DFT results

compound  system  method  remark  result
InGaZnO$_4$ (amorphous, quench rate = 3 K/ps)  In atom (with a share of the trapped electrons; neighbours O at 2.07, 2.14, 2.20, 2.28 and 2.43 Å; nearest metal In at 2.85 Å; 1.89 Å from the defect) at an O vacancy holding one H (charge -1; as H on metal; the missing O was bonded to 3 In; nearest metals In at 1.9 Å, In at 1.9 Å, In at 2.0 Å, Zn at 2.9 Å and Ga at 3.5 Å)  HSE06 on r²SCAN geometries  such values missed their lab check, which had only other elements; a learned potential made the glass; metals trap two of the electrons, and in HSE06 such forms are almost never as stable as charge +1; includes a lasting rearrangement of the glass; the sign means little, as η is near 1  ¹¹⁵In nuclear quadrupole coupling constant (C_Q) 125 MHz; η$_Q$ 0.97
NH$_2$ on α-cristobalite SiO$_2$(101) with 2.4 trimethylsiloxy and 2.4 OH groups per nm²  coverage 0.61 per nm², reacted: its N on 1 Si, CH3 came loose from the slab, and in the surface 1 Si-C bond opened  r²SCAN+rVV10  not checked against measurements; one of several forms of this termination; other products may be lower  reactive adsorption energy from the gas (negative if exothermic) -0.93 eV
an adlayer of Al(CH3) on Ru(0001)  1.02 nm² cell  rev-vdW-DF2  lies above a mixture of thinner and denser layers in rev-vdW-DF2  WF at 2.9 per nm² 4.77 eV; adsorbate Bader charge, averaged over the adlayer, at 2.9 adsorbates/nm² 1.08 e; WF at 3.9 per nm² 4.74 eV; adsorbate Bader charge, averaged over the adlayer, at 3.9 adsorbates/nm² 1.09 e
hydroxylated monoclinic HfO2(-111), with 2.3 terminal OH and 2.3 bridging OH per nm²  N atom (in C3H9HfNO; bonded to 2 C and Hf) of the adsorbed product of the step (O)2Hf(NEtMe)2* + H2O → (O)2Hf(NEtMe)(OH)* + HNEtMe (earlier: Hf(NEtMe)4 binds at O-H and loses NEtMe as HNEtMe, then the grafted group loses NEtMe as HNEtMe to another O-H), coverage 0.76 per nm²  r²SCAN ΔSCF on r²SCAN+rVV10 geometries  not checked against measurements; the product may have lower forms  E$_B$(N 1s) − E$_B$(N 1s of N bonded to 2 C and one Hf in gaseous TEMAH) -0.08 eV; N 1s binding energy shift excluding final-state screening, with respect to N bonded to 2 C and Hf in gas-phase TEMAHf 0.62 eV; N 1s final-state shift vs. N bonded to 2 C and Hf in TEMAHf vapor -0.70 eV